Compound & Symmetry & Case & Functional & Remark & Result \\
\hline
an O vacancy in amorphous In2O3 (in cells of 150 atoms) & - & mean over sites & HSE06 + transition-state theory with r2SCAN prefactors & a learned potential made the glass; not checked against measurements; leaves out hops that are too fast for the theory, which lowers the mean & log10 vacancy hopping rate [s⁻¹], lowest-Ea jump, charge +2, 100 °C 4.0; log10 vacancy hopping rate [s⁻¹], lowest-Ea jump, charge +2, 250 °C 6.6; log10 vacancy hopping rate [s⁻¹], lowest-Ea jump, charge +2, 400 °C 8.0 \\
the reaction MoCl4* → MoCl3* + Cl* on Mo(321) precovered with 5.4 Al per nm² & - & 1.11 nm² cell & harmonic transition-state theory on rev-vdW-DF2 & this method missed its lab check on clean surfaces' barriers; may be too fast, as any rise to the separated fragments isn't counted & log10 of the reactive sticking coefficient at 300 °C 0.0 \\
(101)-oriented alpha-cristobalite SiO2 with a silanol number of 4.9 OH/nm2 (all single silanols) & - & reaction Ga-O-H* + Sn(NMe2)4 → Ga-O-Sn(NMe2)3* + HNMe2 (next cycle's ligand exchange; following O-H* + GaMe3 → O-GaMe2* + CH4 and then O-GaMe2* + H2O → O-GaMe(OH)* + CH4 and then O-GaMe(OH)* + H2O → O-Ga(OH)2* + CH4; the grafted Ga is bonded to one O and one OH of the surface), slab area 1.63 nm² per cell & transition-state theory on HSE06-D3(BJ)//r2SCAN+rVV10 with a ωB97M-V cluster correction & r2SCAN+rVV10 missed its lab check on barriers; a barrierless path may exist; a lower path may exist; the starting surface has a lower form & base-10 logarithm of the forward reaction rate constant (s⁻¹) from the adsorbed complex at 100 °C 6.8; base-10 logarithm of the forward reaction rate constant (s⁻¹) from the adsorbed complex at 200 °C 8.2; base-10 logarithm of the forward reaction rate constant (s⁻¹) from the adsorbed complex at 300 °C 9.0; base-10 logarithm of the forward reaction rate constant (s⁻¹) from the adsorbed complex at 400 °C 9.7 \\
reaction Cu(hfac)(cod)(g) + 3 AlH3(N(CH3)3)(g) → CuAl2(s) + AlH2(hfac)(g) + cod(g) + 3 N(CH3)3(g) + 7/2 H2(g) & - & cod: 1,5-cyclooctadiene, hfac: hexafluoroacetylacetonate & rev-vdW-DF2 & this method missed its lab check, putting depositions too far uphill & reaction energy from total electronic energies -1.42 eV; thermodynamic driving force as ΔG of reaction at 200 °C, each gas at 1 bar -4.40 eV; thermodynamic driving force as ΔG of reaction at 300 °C, each gas at 1 bar -4.97 eV; thermodynamic driving force as ΔG of reaction at 400 °C, each gas at 1 bar -5.54 eV \\
inward transport of atomic oxygen at the TaSi2 (10-12) facet terminated by silicon & - & O overlayer of areal density 9.8 nm⁻² (10 atoms per cell), most weakly held atom penetrating from its optimal site on the surface to its optimal site no more than 2.15 Å beneath it, remainder left adsorbed & rev-vdW-DF2 + harmonic transition-state theory & not checked against measurements; metastable, as a structure with one of the layer's atoms under the surface lies lower; a whole plane shifted sideways, so it may depend on the slab's size & common logarithm of the first-order rate constant (s⁻¹) at 200 °C -10.8; common logarithm of the first-order rate constant (s⁻¹) at 300 °C -6.7; common logarithm of the first-order rate constant (s⁻¹) at 400 °C -3.7 \\
cubic Y2O3 & - & complex of aluminum substituting for yttrium and the oxygen self-interstitial, charge -2, C1 symmetry, local vibrational mode: the 3rd highest of 5, mainly a stretch of O-Al & RPBE at r2SCAN's lattice & its lab check passed, but had no case like this & harmonic vibrational frequency 691 1/cm \\
O-O-bond-conserving cleavage of the Si-N bond of Si(NH2)(OH)2-NHSiH3 by anionic HO2⁻ in water (cluster model of silicon nitride) & - & explicit solvation by 3 further H2O, 1 mol dm⁻³ etchant, associative mechanism as an alternative to the lowest route found & ωB97M-V/SMD//B3LYP-D4 & this method missed its lab check; ωB97M-V's Si-N barriers are far below those from measured etch rates & activation free energy at 25 °C (largest rise from the reactants or any earlier minimum) 48.8 kJ/mol \\
amorphous In-Ga-Zn oxide (In:Ga:Zn = 5:1:6) & - & In atom (neighbours O at 2.12, 2.17, 2.20, 2.21 and 2.27 Å; H at 1.87 Å; nearest metal Zn at 2.92 Å; 1.87 Å from the defect) at interstitial H (charge -1; as H on metal; nearest metals In at 1.9 Å, In at 2.1 Å, Zn at 2.7 Å, Zn at 2.9 Å and In at 3.1 Å) & DFT-r2SCAN & such values missed their lab check, which had only other elements; a learned potential made the glass; usually not the lowest form at this charge & indium-115 quadrupolar coupling C_Q -203 MHz; ηQ 0.58 \\
bare anatase-phase TiO2 (101) substrate & - & surface Ti atom (bonded to 5 O, and to F of the adsorbate; 0.7 Å below the adsorbate-free surface's top heavy atom; one of 2 alike) beside intact adsorbed SiF4, at a coverage of 0.86/nm² & PBEsol ΔSCF on r2SCAN+rVV10 geometries & its lab check passed, but had no case like this; its calibration, in a metal, may not carry over; at best metastable, as a reacted form is lower; less sure for a transition metal in a compound & EB(Ti 2p3/2) (adsorbate-free surface E_vac = 0, calibrated to one experimental line) 463.02 eV \\
B out-diffusion at the stepped Ru(10-15) surface & - & from the preferred subsurface site in the top 2.15 Å to the preferred adsorption site, at 1.0 B atoms per nm² & r2SCAN+rVV10 on rescaled rev-vdW-DF2 geometries & not checked against measurements; the highest saddle may be that of a move along the surface; the saddle leads to a state with a displaced host atom & Ea (overall, without ZPE) 0.76 eV \\
hydroxylated (-111)-oriented monoclinic HfO2 surface with 2.3 × 10¹⁴ terminal and 2.3 × 10¹⁴ bridging OH per cm² & - & band of the Hf-O stretch of OH bonded to two Hf (mixed with the bend of OH bonded to two Hf; one mode per cell) at the reacting site after the step (O)2HfCl2* + H2O → (O)2HfCl(OH)* + HCl (earlier: HfCl4 binds at O-H and loses Cl as HCl, then the grafted group loses Cl as HCl to another O-H), supercell cross-section 1.3 nm² & rev-vdW-DF2 & such values missed their lab check in r2SCAN+rVV10; the product may have lower forms & harmonic frequency 550 1/cm \\
β-Ga2O3 & C2/m & Fe on Ga's site next to Li on Ga's site, charge +1, spin 3, on the Ga site with 4 O at a mean 1.84 Å and the Ga site with 6 O at a mean 2.00 Å, about C1 symmetry, nucleus: Fe with 6 O at 1.71 to 2.13 Å, part of the defect and with the most spin & r2SCAN on HSE06 geometries & transition-metal guests' couplings missed their lab check; the orbital term is left out, and may be large & ⁵⁷Fe Fermi contact coupling -9.80 MHz; anisotropic ⁵⁷Fe hyperfine coupling constant b (A∥ = a + 2b) -2.81 MHz \\
Hf segregated at the Σ5 (210)[001] symmetric tilt grain boundary in fcc Rh & - & most compressed Rh substitutional site, solute coverage 1/0.81 nm⁻² & DFT-r2SCAN & this method missed its lab check & segregation energy ΔE_seg from a bulk Rh substitutional site (negative if bound) -0.16 eV \\
4H-SiC & - & complex of boron substituting for carbon and chlorine substituting for carbon, 4H polytype, charge -1, spin 1/2, on the hexagonal site of C and the quasi-cubic site of C, about C1 symmetry, nucleus: Cl with 3 Si at 2.20 to 2.45 Å, part of the defect, 2.45 Å from the atom with the most spin & PBEsol on HSE06 geometries & the isotropic part lacks core polarization; in a test radical the isotropic part was over 25% off the all-electron value & ³⁵Cl isotropic hyperfine coupling constant 40.1 MHz; anisotropic ³⁵Cl hyperfine parameter b (A∥ = a + 2b) 2.35 MHz \\
wurtzite AlN & P63mc & complex of hafnium substituting for aluminum and sulfur substituting for nitrogen, charge 0, spin 1, about C3v symmetry, nucleus: S with 3 Al at 2.19 Å and 1 Hf at 2.40 Å, part of the defect, 2.4 Å from the atom with the most spin & PBEsol on HSE06 geometries & the isotropic part lacks core polarization & isotropic hyperfine parameter a for ³³S -9.74 MHz; ³³S axial hyperfine coupling constant b (where A∥ = a + 2b) -0.46 MHz \\
cubic ScAl & Pm-3m & copper substituting for aluminum, Δμi ≤ 0 and vacancy E_f ≥ 0 as the only bounds on the rich limits, no limits from other compounds & optB86b-vdW on r2SCAN geometries & not checked against measurements & dissolution energy of Cu from bulk Cu (Sc-rich) -0.58 eV; dissolution energy of Cu from bulk Cu (Al-rich) 0.37 eV \\